Computed values

Within optPBE-vdW, the Ba3LaO4 (110) surface in Pmn21, #31 (11.5 Å thick) is found to have a work function φ of 2.44 eV. Co5TaV2 in I4/mmm, #139 was studied in DFT-PBEsol, where its elastic stiffness constant C33 equals 385.6 GPa, its elastic stiffness constant C44 equals 147.5 GPa, its Poisson's ratio (Hill) equals 0.310, its v_L (polycrystal) equals 6.254 km/s, its transverse wave speed c_T in a polycrystalline solid equals 3.281 km/s and its Θ_D (elastic) equals 485.0 K. Within DFT-r2SCAN, the In4Sc5Zr (110) surface in P4/mmm, #123 (7.0 Å thick) is found to have a γ_surf of 1.14 J m⁻². Sr3Au2In7 in C2/m was studied in BEEF-vdW (remark: doubtful: it includes the strain energy of another functional's geometry), where its formation enthalpy equals -0.36 eV per atom. The neutral N interstitial (N_i) in AuCMn2 in P63/mmc, #194 (32-site supercell) was studied in DFT-r2SCAN, where its DOS near E_F (about ±0.4 eV) equals 0.361 states/eV per atom, its spin polarisation near the Fermi level equals -35.52 %, its total spin magnetic moment of the cell equals 42.42 μ_B and its largest atomic spin magnetic moment equals 2.839 μ_B. Within r2SCAN+D3(BJ)-ATM, the neutral Ba vacancy (VBa) in BaCa2P2 in P-3m1, #164 (45-site supercell) is found to have a calculated maximum bandgap in the neighbourhood of the Fermi energy of 1.746 eV and a calculated E_gap (HOMO-LUMO) of 0.000 eV. Within DFT-HSE06, the neutral O vacancy (VO) (site 5 of 10) in MgO5TiZr in Cm, #8 (48-atom supercell, referenced to the pure elements) is found to have an E_form of 5.65 eV. Within DFT-r2SCAN, Ag substituting for Au (site 2 of 2) in Au3O4 in P21/c (1 in 12) is found to have a DOS near E_F (about ±0.4 eV) of 0.318 states/eV per atom. Within DFT-PBEsol, the BaZn2 (110) surface in Imma, #74 (4.2 Å thick) is found to have a mean distance to the closest neighbouring atom of 2.737 Å, a vertical distance between the film's topmost and bottommost nuclei of 3.025 Å and a min. internuclear distance of 2.506 Å. Within optPBE-vdW, Ni at the Au position (NiAu) (site 1 of 3) in Au3Pt in Pmm2, #25 (1-in-24 replacement) is found to have a DOS near E_F (about ±0.4 eV) of 0.602 states/eV per atom. A two-dimensional structure of MoS4V was studied in DFT-HSE06, where its work function φ equals 6.14 eV. Au at the Pt position (AuPt) in CuGaPt2 in P4/mmm, #123 (25% Au-doped) was studied in MS-B86bl, where its DOS near E_F (about ±0.4 eV) equals 0.257 states/eV per atom. Cd at the Zn position (CdZn) in Mg3Pd2PtZn3 in P-62m, #189 (1-in-9 replacement) was studied in DFT-PBEsol, where its substitutional energy equals 0.09 eV. A film with its surfaces parallel to the (100) planes of BIr (approximately 8 Å thick, with Co on the outermost Ir sites) was studied in DFT-PBEsol, where its mean distance to the closest neighbouring atom equals 1.949 Å, its out-of-plane distance between the outermost atoms equals 6.690 Å and its distance from a substituent to the closest unsubstituted atom of the slab equals 1.929 Å. BiCaI6K in P312, #149 was studied in PET-OMAD-S (machine-learned potential), where its formation enthalpy equals -1.22 eV per atom. Within DFT-HSE06, Sr substituting for La in Ca3LaPd4 in P4/mmm (1 in 4) is found to have a DOS near E_F (about ±0.4 eV) of 0.288 states/eV per atom. Within DFT (LDA), Ge2Mg4N8SiSn in C2, #5 (remark: doubtful: it includes the strain energy of another functional's geometry) is found to have an excess enthalpy over a mechanical mixture of I-4 Mg2GeSiN4 and I-4 Mg2GeSnN4 of 25.17 meV per atom. the zircon-type HoO4P (110) surface (7.3 Å thick) was studied in DFT-PBEsol, where its largest atomic spin magnetic moment equals 3.874 μ_B. Within DFT-PBEsol, the Al3MoRu4 (100) surface in I4/mmm, #139 (10.6 Å thick) is found to have a DOS near E_F (about ±0.2 eV) of 0.692 states/eV per atom. Within DFT-r2SCAN, the Al3Co2Mn (110) surface in P4/mmm, #123 (8.0 Å thick) is found to have a net magnetic moment μ of 0.69 μB/atom. The neutral Pd vacancy (VPd) in MgPd2Zr in P4/mmm, #123 (32-atom supercell, referenced to the pure elements) was studied in DFT-PBEsol, where its E_form equals 1.84 eV. Within MACE-MPA-0 (machine-learned potential), In2N3Sc in P-3m1, #164 is found to have a lowest zone-center optical phonon frequency (negative if imaginary) of 91.64 1/cm. Within r2SCAN+D3(BJ), a two-dimensional structure of BiSb2ScSe6 in Cm, #8 (2L) is found to have an electron band mass of 0.23 m₀. Within BLYP, a neutral P vacancy in CaPtP in P213 (24-atom cell, from the pure elements) (remark: doubtful: it includes the strain energy of another functional's geometry) is found to have an E_form of 1.25 eV. Within DFT-r2SCAN, the neutral O interstitial (O_i) in fcc Al (27-site supercell) is found to have a max. displacement of host atoms of 0.128 Å. Within DFT-r2SCAN, Ca at the Cd position (CaCd) in hexagonal CdSe (1-in-18 replacement) is found to have a substitutional energy of -2.40 eV. Within HISS, the C4NbSi2W (11-20) surface in P3m1, #156 (4.7 Å thick) (remark: doubtful: it includes the strain energy of another functional's geometry) is found to have a γ_surf of 2.14 J m⁻². Within DFT-HSE06, Mo at the Cu position (MoCu) in Cu3Au-type Cu3Pt (1-in-24 replacement) is found to have a substitutional energy of 1.06 eV. Within SevenNet-l3i5 (machine-learned potential), the (110) surface of Fe2PtAu in P4/mmm (5.7 Å film) is found to have a γ_surf of 2.01 J m⁻². Within DFT-r2SCAN, the neutral In vacancy (VIn) (site 2 of 2) in Au12BiIn3 in Amm2, #38 (32-atom supercell, referenced to the pure elements) is found to have an E_form of 1.23 eV. Within SG4, SrBe2N2 in I4/mcm is found to have a calculated E_g (direct) of 1.977 eV. Within DFT-PBEsol, the (101) surface of Fe3Co4 in I4/mmm (8.3 Å film) is found to have a mean distance to the closest neighbouring atom of 2.356 Å, a vertical distance between the film's topmost and bottommost nuclei of 7.636 Å and a min. internuclear distance of 2.318 Å.